With HISS, we obtain for vanadium (V, which isn't a vacancy) on Hf's site in HfSiO4 (I41/amd) (net spin 1 μB at charge 0 and 2 μB at charge -1) (remark: the carrier changes its orbital on the way; such barriers missed their lab check, and real ones can be far lower) a Marcus-theory energy barrier to hole capture, initial charge -1 of 0.33 eV.
Calculations on a Be-for-C substitution (Be_C) in AlTi2C (P6_3/mmc) with optB86b-vdW on r²SCAN geometries (remark: not checked against measurements) yield a solution energy of Be relative to bulk Be and diamond of 4.31 eV.
With harmonic transition-state theory on optB88-vdW//rev-vdW-DF2, we obtain for the reaction Hf(CH3O)(MeCp)2(CH3)* + H* → Hf(CH3O)(MeCp)2* + CH4* on Hf/N-terminated HfN(100) (remark: the same calculation in rev-vdW-DF2 missed its lab check on barriers; the barrier may be far too high, as the path may not begin at the reactant's lowest pose) a base-10 logarithm of the per-site forward rate constant in s⁻¹ at 200 °C and unit coverages of -14.6, a base-10 logarithm of the per-site forward rate constant in s⁻¹ at 300 °C and unit coverages of -10.0, a base-10 logarithm of the per-site forward rate constant in s⁻¹ at 400 °C and unit coverages of -6.8 and a 300 °C reverse rate constant per site at unit coverages, log10(k/s⁻¹) of -7.8.
Calculations on a W interstitial defect (W_i) in stibnite Sb2S3 with HSE06 (remark: a lower state may be missing; spin-orbit coupling matters here, and is left out; less sure for a partly filled d or f shell; an unsure finite-size correction; this method missed its lab check) yield a (6+/5+) charge transition level above the VBM of 0.55 eV and a (6+/5+) charge transition level below the CBM of 1.29 eV.